Computed values

hybrid DFT (HSE06) predicts that tetragonal strontium tantalum oxide (Sr2TaO4) (I4/mmm, No. 139) (at 2 GPa) has a density of states within about 0.2 eV of the Fermi level of 0.248 states/eV per atom.
vdW-DF gives NbReSe2Te2 (P3m1) a density of states within about 0.2 eV of the Fermi level of 0.936 states/eV per atom and a largest spin moment on one atom of 0.025 μB.
OFR2 gives trigonal molybdenum gallium nitride (MoGaN2) (P3m1, No. 156) a density of states within about 0.2 eV of the Fermi level of 0.567 states/eV per atom and a mean Fermi velocity of 3.078 10⁵ m/s.
WC predicts that orthorhombic Cu-Ni-Sn compound Cu3Ni3Sn2 (Fmmm, No. 69) (-1.5% biaxial strain in the (100) plane) has a density of states within about 0.2 eV of the Fermi level of 0.547 states/eV per atom.
WC predicts that tetragonal zirconium tantalum titanium germanide (ZrTaTi2Ge2) (P4mm, No. 99) has a density of states within about 0.2 eV of the Fermi level of 0.721 states/eV per atom.
DFT (r2SCAN) predicts that hexagonal Y-In compound YIn3 (P63/mmc, No. 194) (remark: doubtful) has a density of states within about 0.2 eV of the Fermi level of 0.399 states/eV per atom.
DFT (PBEsol) gives monoclinic silver gallium silicide (AgGa2Si5) (C2/m, No. 12) (remark: doubtful) a density of states within about 0.2 eV of the Fermi level of 0.331 states/eV per atom.
HSE12s predicts that monoclinic strontium calcium germanide (SrCa3Ge4) (Cm, No. 8) (-2% uniaxial strain along [100]) has a density of states within about 0.2 eV of the Fermi level of 0.341 states/eV per atom, an energy relative to the unstrained cell of 2.371 meV/atom and a uniaxial stress, positive in tension of -1.546 GPa.
rMS-RPBEl gives trigonal Pd-Cu-Ni-Sn compound PdCuNiSn2 (P3m1, No. 156) a density of states within about 0.2 eV of the Fermi level of 0.342 states/eV per atom.
hybrid DFT (HSE06) predicts that antiperovskite Ni3ZnC (+1.6% biaxial strain in the (001) plane, other dimensions held) has a density of states within about 0.2 eV of the Fermi level of 0.604 states/eV per atom, an energy relative to the unstrained cell of 7.831 meV/atom and a mean in-plane stress, positive in tension of 7.127 GPa.
vdW-DF-C09 predicts that rhombohedral In2NAs (R3m, No. 160) (on the lattice of In2NP) has a density of states within about 0.2 eV of the Fermi level of 0.168 states/eV per atom and a mean Fermi velocity of 3.725 10⁵ m/s.
MGGAC predicts that HfMo4 (R-3m) has a density of states within about 0.2 eV of the Fermi level of 0.480 states/eV per atom.